DFT results

According to HLE16, Ga_Cd in Cs3CdCl5 [I4/mcm] (on 1 of 4 sublattice sites) has a total magnetic moment per cell of 1.006 Bohr magnetons and a maximum site-projected spin moment of 0.481 Bohr magnetons. At the DFT-PBEsol level, Sb substituting for Se (4-fold site) in Rb2ThAg2Se4 [C2/m] (12.5% Sb) (remark: doubtful) shows a total magnetic moment per cell of 0.255 Bohr magnetons and a maximum site-projected spin moment of 0.067 Bohr magnetons. At the r²SCAN+D3(BJ) level, neutral Ta_i in TiTa3O6 [R-3] (cell size N_atoms = 40) shows a total magnetic moment per cell of 1 Bohr magnetons and a maximum site-projected spin moment of 0.473 Bohr magnetons. According to TASK, neutral Se_Br (site 1 of 2) in Tl2SeBr6 [I4/m] (cell size N_atoms = 36) has a total magnetic moment per cell of 1 Bohr magnetons and a maximum site-projected spin moment of 0.353 Bohr magnetons. According to DFT (LDA), Au_Ni (site 2 of 2) in Pt2Ni3Cu5 [P-6m2] (16.7% Au-doped) (remark: doubtful) has a total magnetic moment per cell of 0.015 Bohr magnetons. At the DFT-PBEsol level, Ta_W (site 2 of 3) in W3MoSe3Te5 [Cm] (on 1 of 6 sublattice sites) (remark: doubtful) shows a total magnetic moment per cell of 0.000 Bohr magnetons and a maximum site-projected spin moment of 0.000 Bohr magnetons. At the PBEsol+U level, Co_Sn in pyrite-type SnO2 (on 1 of 8 sublattice sites) shows a total magnetic moment per cell of 5 Bohr magnetons and a maximum site-projected spin moment of 3.184 Bohr magnetons. According to PBEsol+U, Hf_Y in YVO4 [Cmcm] (on 1 of 6 sublattice sites) has a total magnetic moment per cell of 0.978 Bohr magnetons and a maximum site-projected spin moment of 0.398 Bohr magnetons.